DFT results

We ran r²SCAN+rVV10 on amorphous ZrLaON (20.9 at.% Zr, 18.5 at.% La, 42.4 at.% O and 18.2 at.% N) (remark: a learned potential made the glass) and found that its mass density (ρ) is 5.807 g/cm3, its E is 97.863 GPa, its mean cation coordination number is 6.017, its average nearest-neighbor bond length is 2.315 Å and its formation energy E_f is -3.040 eV/atom.
We ran r²SCAN on amorphous Fe70B20Si10 (remark: a learned potential made the glass) and found that its mass density (ρ) is 6.967 g/cm3, its average coordination number is 11.95, its average nearest-neighbor bond length is 2.458 Å and its formation energy E_f is -0.040 eV/atom.